Calculated properties

According to optB88-vdW//rev-vdW-DF2, the surface reaction CH3OH* → CH3O* + H* over Rh(111) in the presence of 1.3 adsorbed acac groups per nm² (1.57 nm² cell, acac: acetylacetonate) (remark: the same calculation in rev-vdW-DF2 missed its lab check on clean surfaces' barriers; the clean surface's cell may differ in width) has a transition-state energy relative to that on the clean surface, both referenced to the gas phase of -0.08 eV. At the RPBE//rev-vdW-DF2 level, the reaction IrF6* → IrF5* + F* on Ir(211) precovered with 7.3 CO per nm² (1.09 nm² cell) (remark: the layer has a lower arrangement that the search missed; the barrier may be too high, as the path starts above the reactants' lowest state; the layer rearranges into a higher form than its reference, and a lower one may exist; it binds differently on the clean surface) shows a transition-state energy relative to that on the clean surface, both referenced to the gas phase of 1.88 eV. At the optB88-vdW//rev-vdW-DF2 level, the reaction Ru(acac)2(CO)2* → Ru(CH3C(O)CHC(CH2)O)(acac)(CO)2* + H* on Ru(10-15) predosed with 5.9 Si per nm² (1.69 nm² cell, acac: acetylacetonate) (remark: the same calculation in rev-vdW-DF2 missed its lab check on clean surfaces' barriers; the clean surface was searched harder than the layer) shows a transition-state energy relative to that on the clean surface, both referenced to the gas phase of 1.50 eV. According to rev-vdW-DF2, the reaction Ti(CH3)Cl3* → Ti(CH2)Cl3* + H* on Al-terminated γ-TiAl(110) precovered with 8.8 CH3 per nm² (surface cell area 1.37 nm²) (remark: this method missed its lab check on clean surfaces' barriers; the layer has a lower arrangement that the search missed; the surface itself rearranges; the search may have missed a lower arrangement of the layer; may include a further rebuilding of the surface; the layer is metastable; only an estimate, as no saddle converged) has a transition-state energy relative to that on the clean surface, both referenced to the gas phase of 1.07 eV. At the RPBE//rev-vdW-DF2 level, Al(CH3)2Cl* → Al(CH3)2* + Cl* on F-precovered, Al-terminated Al3Ta(110) (15.1 F/nm²) (surface cell area 1.4 nm²) (remark: the layer has a lower arrangement that the search missed; the surface itself rearranges; counts from the reactant's rearranged layer; the search may have missed a lower arrangement of the layer; may include a further rebuilding of the surface; it binds differently on the clean surface; the clean surface's value is doubtful) shows a transition-state energy relative to that on the clean surface, both referenced to the gas phase of -0.76 eV. At the RPBE//rev-vdW-DF2 level, SiHCl3* → SiHCl2* + Cl* on a RuSi(110) slab (CsCl type, Ru/Si-terminated) with a preadsorbed Si coverage of 14.4 nm⁻² (surface cell area 0.97 nm²) (remark: the surface itself rearranges; it binds differently on the clean surface; the clean surface's value is doubtful) shows a transition-state energy relative to that on the clean surface, both referenced to the gas phase of -0.29 eV. According to r2SCAN+rVV10//rev-vdW-DF2, the reaction Ti(CH3)2Cp2* → Ti(cyclo[CCHCHCHCH])(CH3)2(Cp)* + H* on Si-terminated C54-TiSi2(111) precovered with 7.7 CH3 per nm² (1.82 nm² cell) (remark: the same calculation in rev-vdW-DF2 missed its lab check on clean surfaces' barriers; the surface itself rearranges; the clean surface was searched harder than the layer) has a transition-state energy relative to that on the clean surface, both referenced to the gas phase of 1.67 eV. At the RPBE//rev-vdW-DF2 level, the reaction (CH3)2NNH2* → CH3N(CH2)NH2* + H* on Mo(110) precovered with 1.1 PhMe per nm² (1.75 nm² cell) (remark: the clean surface's cell may differ in width) shows a transition-state energy relative to that on the clean surface, both referenced to the gas phase of 0.25 eV. At the RPBE//rev-vdW-DF2 level, the reaction Cu(P(CH3)3)(acac)* → Cu(P(CH3)3)* + acac* on Al-terminated θ-CuAl2(001) precovered with 10.9 Al per nm² (1.83 nm² cell, acac: acetylacetonate) (remark: the saddle has no imaginary mode on a rigid slab; an earlier saddle may be higher; it binds differently on the clean surface; the clean surface's cell may differ in width; the clean surface's value is doubtful) shows a transition-state energy relative to that on the clean surface, both referenced to the gas phase of 0.62 eV. At the r2SCAN+rVV10//rev-vdW-DF2 level, SiH2I2* → SiH2I* + I* on O-precovered, Si-terminated Mo3Si(110) (17.0 O/nm²) (surface cell area 1.35 nm²) (remark: the same calculation in rev-vdW-DF2 missed its lab check on clean surfaces' barriers; the layer has a lower arrangement that the search missed; the surface itself rearranges; counts from the reactant's rearranged layer; the top may be too high, as its layer is in a higher form than the reactant's; the search may have missed a lower arrangement of the layer; may include a further rebuilding of the surface; only an estimate, as no saddle converged; it binds differently on the clean surface) shows a transition-state energy relative to that on the clean surface, both referenced to the gas phase of 1.46 eV. At the RPBE//rev-vdW-DF2 level, SiH3CH3* → SiH2CH3* + H* on Cl-precovered, Si-terminated NiSi2(111) (9.5 Cl/nm²) (surface cell area 1.15 nm²) (remark: the surface itself rearranges; the layer rearranges into a higher form than its reference, and a lower one may exist; it binds differently on the clean surface) shows a transition-state energy relative to that on the clean surface, both referenced to the gas phase of 1.75 eV. At the rev-vdW-DF2 level, the reaction Ru(acac)2(CO)2* → Ru(acac)(CO)2* + acac* on Al-terminated RuAl(100) precovered with 14.9 Al per nm² (1.61 nm² cell, acac: acetylacetonate) (remark: this method missed its lab check on clean surfaces' barriers; the layer is metastable; the clean surface was searched harder than the layer; DFT didn't follow the whole path; it binds differently on the clean surface) shows a transition-state energy relative to that on the clean surface, both referenced to the gas phase of 2.48 eV. At the optB88-vdW//rev-vdW-DF2 level, *SiH3CH3 decomposition to *CH3 + *SiH3 over the Si-terminated (10-12) facet of NbSi2 already covered by 16.3 F adatoms per nm² (surface cell area 1.53 nm²) (remark: the same calculation in rev-vdW-DF2 missed its lab check on clean surfaces' barriers; the layer has a lower arrangement that the search missed; the surface itself rearranges; the layer rearranges into a higher form than its reference, and a lower one may exist; may include a further rebuilding of the surface; a lower path, on which other bonds change too, may exist; the clean surface was searched harder than the layer; it binds differently on the clean surface) shows a transition-state energy relative to that on the clean surface, both referenced to the gas phase of 3.78 eV. At the r2SCAN+rVV10//rev-vdW-DF2 level, the reaction Ni(tmeda)Cl2* → Ni(CH3N(CH2)CH2CH2N(CH3)CH3)Cl2* + H* on Ni/Si-terminated NiSi(111) precovered with 5.2 Cl per nm² (1.54 nm² cell, tmeda: tetramethylethylenediamine) (remark: the same calculation in rev-vdW-DF2 missed its lab check on clean surfaces' barriers; the layer rearranges into a higher form than its reference, and a lower one may exist; the search may have missed a lower arrangement of the layer; may be bound too weakly, as this method favours another spin; it binds differently on the clean surface) shows a transition-state energy relative to that on the clean surface, both referenced to the gas phase of 1.63 eV. According to rev-vdW-DF2, the elementary step Si2Cl6* → SiCl2SiCl3* + Cl* on the Co/Si-terminated CoSi(100) surface precovered by 2.6 acac nm⁻² (1.56 nm² cell, acac: acetylacetonate) (remark: this method missed its lab check on clean surfaces' barriers; getting through the layer probably has a higher barrier; it binds differently on the clean surface; the clean surface's cell may differ in width) has a transition-state energy relative to that on the clean surface, both referenced to the gas phase of 1.86 eV. At the r2SCAN+rVV10//rev-vdW-DF2 level, the reaction W(CH3)* → W* + CH3* on Si-terminated tetragonal WSi2(112) precovered with 14.5 Si per nm² (surface cell area 1.24 nm²) (remark: the same calculation in rev-vdW-DF2 missed its lab check on clean surfaces' barriers; the search may have missed a lower arrangement of the layer) shows a transition-state energy relative to that on the clean surface, both referenced to the gas phase of 0.44 eV. According to rev-vdW-DF2, the reaction PtF6* → PtF5* + F* on Si-terminated PtSi(011) (axes b < a < c) precovered with 5.1 F per nm² (surface cell area 1.58 nm²) (remark: this method missed its lab check on clean surfaces' barriers; the barrier may be too high, as the path starts above the reactants' lowest state; the surface itself rearranges; the layer rearranges into a higher form than its reference, and a lower one may exist; a lower path, on which other bonds change too, may exist; further bonds break past the saddle) has a transition-state energy relative to that on the clean surface, both referenced to the gas phase of 2.85 eV. According to r2SCAN+rVV10//rev-vdW-DF2, the MoSi2(112) surface reaction MoBr4* → MoBr3* + Br* (tetragonal structure, Si-terminated slab, 6.5 at./nm² of preadsorbed Br) (surface cell area 1.24 nm²) (remark: the same calculation in rev-vdW-DF2 missed its lab check on clean surfaces' barriers; the layer has a lower arrangement that the search missed; the saddle has no imaginary mode on a rigid slab; the surface itself rearranges; the layer rearranges into a higher form than its reference, and a lower one may exist; getting through the layer probably has a higher barrier; it binds differently on the clean surface) has a transition-state energy relative to that on the clean surface, both referenced to the gas phase of 4.46 eV. At the RPBE//rev-vdW-DF2 level, the reaction SiH3Cl* → SiH3* + Cl* on Si-terminated CoSi2(111) precovered with 1.3 iPr-amd per nm² (1.49 nm² cell, iPr-amd: N,N'-diisopropylacetamidinate) (remark: the clean surface's cell may differ in width; it binds differently on the clean surface) shows a transition-state energy relative to that on the clean surface, both referenced to the gas phase of 0.73 eV. According to rev-vdW-DF2, the reaction Ni(EtCp)2* → Ni(EtCp)* + (EtCp)* on Al/Ni-terminated NiAl(110) precovered with 7.3 CH3 per nm² (surface cell area 1.64 nm²) (remark: this method missed its lab check on clean surfaces' barriers; the barrier may be too high, as the path starts above the reactants' lowest state; a lower path, on which other bonds change too, may exist; the clean surface's value is doubtful) has a transition-state energy relative to that on the clean surface, both referenced to the gas phase of 2.05 eV. At the RPBE//rev-vdW-DF2 level, the TiI3–I bond-breaking step TiI4* → TiI3* + I* on Al-terminated Al3Ti(110) with 7.1 CH3 nm⁻² preadsorbed (surface cell area 1.4 nm²) (remark: the layer has a lower arrangement that the search missed; the layer rearranges into a lower form than its reference; the search may have missed a lower arrangement of the layer; the layer is metastable; it binds differently on the clean surface) shows a transition-state energy relative to that on the clean surface, both referenced to the gas phase of 5.61 eV. At the RPBE//rev-vdW-DF2 level, the reaction SiH3N(CH3)2* → N(CH3)2* + SiH3* on Si-terminated IrSi(011) (axes b < a < c) precovered with 3.8 N(CH3)2 per nm² (surface cell area 1.57 nm²) (remark: the layer rearranges into a higher form than its reference, and a lower one may exist; only an estimate, as no saddle converged; the clean surface's value is doubtful) shows a transition-state energy relative to that on the clean surface, both referenced to the gas phase of 2.04 eV. According to RPBE//rev-vdW-DF2, the reaction Sc(Me-amd)3* → Sc(CH3NC(CH3)NCH2)(Me-amd)2* + H* on Al/Sc-terminated Al3Sc(111) precovered with 6.9 CH3 per nm² (2.03 nm² cell, Me-amd: N,N'-dimethylacetamidinate) (remark: it binds differently on the clean surface) has a transition-state energy relative to that on the clean surface, both referenced to the gas phase of 1.32 eV.